Ti4W5 in P-3m1 by r²SCAN -> ΔE_f 0.04 eV/atom
ordered W0.6Mo0.4 in Fmmm, +1.5% [001] uniaxial strain by SevenNet-l3i5 (machine-learned potential) -> average volume per atom 16.2 Å³/atom
VTiCSi in P-3m1 by HSE (remark: without LO-TO splitting) -> ω_max(Γ) 686 1/cm
Y3Au2Cd3 in P-62m by RPA@r2SCAN -> ΔE_f -0.61 eV/atom
TiInTlKCl6 in R3 by GGA-PBEsol -> DOS near E_F (about ±0.2 eV) 0.719 states/eV per atom, spin polarization near E_F 100 %, largest local spin magnetic moment μ_spin 0.827 μB
Ta3Mo5 in P4/mmm by SG4 -> ΔE_f -0.18 eV/atom
Co6PtNi5 in Immm by EAM (force field) -> Hill-averaged shear modulus G_H 68.25 GPa, Hill Young's modulus E_H 182.1 GPa, Poisson's ratio (Hill) 0.334, speed of sound (longitudinal, polycrystalline) 5.137 km s⁻¹, S-wave velocity of the polycrystalline material 2.563 km s⁻¹, Debye temperature Θ_D from the average sound velocity 382.4 K
Cu2Pt3Co2 in R3m by GGA-PBEsol (remark: doubtful) -> DOS near E_F (about ±0.2 eV) 0.979 states/eV per atom, spin polarization near E_F 0.71 %, largest local spin magnetic moment μ_spin 1.924 μB
Al4NP2As in Pmm2 by HSE -> ΔE_f -0.67 eV/atom
ZnSn2Cd2Se5 in R3m, external pressure of 3 GPa by r²SCAN -> DOS near E_F (about ±0.2 eV) 0.079 states/eV per atom
HfFe2O in Cmmm, spins parallel by HSE -> largest local spin magnetic moment μ_spin 3.128 μB
C10H8Br2F2N2Pd in P-1 by rev-vdW-DF2 (remark: doubtful) -> m_h* (harmonic average over directions) 3.419 m_e